Simulation summary

YFe6Ga6 (Immm), neutral Fe vacancy (site 2 of 2), 26-atom cell, from the pure elements by HSE (remark: doubtful: it includes the strain energy of another functional's geometry) -> defect formation energy 1.4 eV
La4AsTe7 (P-4m2), neutral H interstitial, 24-atom cell, from the pure elements by r2SCAN-L (remark: doubtful: it includes the strain energy of another functional's geometry) -> defect formation energy 1.3 eV